compound, symmetry, system, method, remark, result
manganese ruthenium bismuth phosphide (MnRuBiP3), Pm, -, MACE-MPA-0 (machine-learned potential), -, volume per atom 16.5 A^3/atom
sodium ruthenium bismuth oxide (NaRuBi2O6), R3, "neutral Ru-on-Bi antisite (site 1 of 2), relative to the pure elements, supercell of 30 atoms", optB88-vdW, doubtful: it includes the strain energy of another functional's geometry, formation energy E_f 1.42 eV
Si2C(100) slab, I-4m2, 6.5 Å thick, DFT (LDA), -, DOS near EF (about ±0.2 eV) 0.142 states/eV per atom
lanthanum niobium oxide (LaNb2O6), C2/m, "(110) face, 14.7 Å thick", DFT (r2SCAN), doubtful: the reference from which the result counts may be unsound, specific surface energy 0.70 J/m2
Pt9Ge5As, Cmcm, dopants far apart, r2SCAN+SOC, -, DOS near EF (about ±0.4 eV) 0.379 states/eV per atom
Fe5Ir, Cmmm, -, PBEsol+SOC, -, magnetic moment 2.14 μB/atom
BaGa3, -, "(10-11) film, about 7 Å thick, with Ge for the outermost Ga", SOGGA, -, DOS near EF (about ±0.2 eV) 0.322 states/eV per atom
intermetallic La2Cu3Ga4Al, P-4m2, "neutral La-on-Ga antisite (site 1 of 3), 30-atom host supercell", hybrid DFT (HSE06), -, DOS near EF (about ±0.4 eV) 0.343 states/eV per atom
Zn6GeO8, Fm-3m, -, SCAN+rVV10, -, ΔEf -1.66 eV/atom
intermetallic Nb6Al7, R-3m, "Co atom occupying an Al lattice site (6-fold site), 1/28 substitution", r2SCAN+rVV10, -, DOS near EF (about ±0.4 eV) 0.537 states/eV per atom
hafnium nickel germanide (HfNiGe), Pnma, "(100) face, 9.7 Å thick", r2SCAN+rVV10, doubtful: it includes the strain energy of another functional's geometry, specific surface energy 2.67 J/m2
In4P3Sb, Amm2, "As atom occupying a Sb lattice site, 1/4 substitution", DFT (LDA), doubtful: it includes the strain energy of another functional's geometry, substitutional energy -0.44 eV